Calculated properties

InGaZnO$_4$ in the amorphous phase, Zn atom (bonded to 4 O; 3.75 Å from the defect) at an O vacancy holding one H (charge -1; as H on metal; the missing O was bonded to 2 Ga and 1 Zn; nearest metals Zn at 1.6 Å, Ga at 1.8 Å, Ga at 1.9 Å, Zn at 3.2 Å and In at 3.3 Å); r2SCAN (remark: such values missed their lab check; a learned potential made the glass; it may ionize in a larger cell; metals trap two of the electrons, and in HSE06 such forms are almost never as stable as charge +1); nuclear quadrupole coupling constant C_Q of ⁶⁷Zn: 34.2 MHz; asymmetry η$_Q$ of the quadrupole coupling tensor: 0.72
Ni$_2$Al$_3$ (space group P$\bar{3}$m1, trigonal), C$_\text{i}$ diffusion, fastest diffusion direction, in the (001) plane, p(CH$_4$) = p(H$_2$) = 1 bar, assuming a dilute solution and no compound formation; r²SCAN + harmonic transition-state theory (remark: not checked against measurements); log10 P (permeability in atoms/m/s, T = 100 °C): -31.2; log10 P (permeability in atoms/m/s, T = 400 °C): -4.9; log10 P (permeability in atoms/m/s, T = 800 °C): 7.6
amorphous SiO$_2$ with 4.1 OH/nm², MoCl5 adsorbed on a full inhibitor layer of pivalic acid (bound by tBuCOOH + OH* → C5H9O2* + H2O; 2.8 per nm²), less one molecule per cell,, 1.45 nm² of surface per supercell; rev-vdW-DF2//r²SCAN+rVV10 (remark: not checked against measurements; one patch of a glass that a learned potential made; the slab has a lower form); E$_{ads}$ of the molecule (negative = bound): -0.87 eV
initial complex of InCl$_3$ with Al(CH$_3$)$_3$ on the gas-phase ligand-exchange pathway to In(CH$_3$)Cl$_2$ + Al(CH$_3$)$_2$Cl, spin multiplicity 1; r²SCAN-D4//ωB97X-D3(BJ) (remark: not checked against measurements); relative enthalpy at 298 K (vs. separated reactants): -48.3 kJ mol⁻¹
OH/H-terminated Si(100)-(2×1) (one of each per dimer, all OH on the same side of the dimer row), surface Si atom (bonded to O and 2 Si, and to O of the adsorbate; 1.4 Å below the adsorbate-free surface's top heavy atom) beside reacted EtCOOH (inserted into a surface Si-Si bond), coverage 0.85 × 10¹⁴ cm⁻²; r²SCAN on r²SCAN+rVV10 geometries (remark: other products may be lower); atoms-in-molecules (AIM) charge on Si in the ground state: 1.60 e; final-state Bader charge of Si, including the core-hole charge: 0.87 e
clean ruthenium (0001) surface, (cyclopentadienyl)tris(dimethylamido)hafnium adsorbed on a full inhibitor layer of bis(dimethylamino)dimethylsilane (bound by SiMe2(NMe2)2 → SiC6H17N2* + ½ H2; 1.9 per nm²), 10 Pa gas pressure, 1.57 nm² cell; transition-state theory on optB88-vdW//r²SCAN+rVV10 (remark: not checked against measurements; with estimated vibrations); log10 of the fractional coverage of physisorbed or chemisorbed intact molecules in equilibrium with the gas at 250 °C, not counting reactions: -6.9
Rh(C$_2$H$_4$)(acac)(a) → Rh(C$_2$H$_4$)(a) + acac(a) on rhodium(211), acac: acetylacetonate; rev-vdW-DF2 (remark: this method missed its lab check); E$_{TS}$ − E$_{IS}$, with the adsorbed reactant as initial state: 0.31 eV
clean molybdenum (110) surface, reaction MoO2Cl2 → MoO2Cl* + Cl* at a full inhibitor layer of methoxytrimethylsilane (bound by SiMe3(OMe) → SiC4H11O* + ½ H2; 2.6 per nm²), 10 Pa gas pressure, 1.54 nm² cell; transition-state theory on rev-vdW-DF2//r²SCAN+rVV10 (remark: not checked against measurements; an unconfirmed saddle; the product can fall back, so it assumes a further step that takes 1 s; with estimated vibrations); log10(net TOF / s⁻¹) at 250 °C, without competing reactions: 3.1; log10(net TOF / s⁻¹) at 400 °C, without competing reactions: 2.4; log10(net TOF / s⁻¹) at 550 °C, without competing reactions: 2.0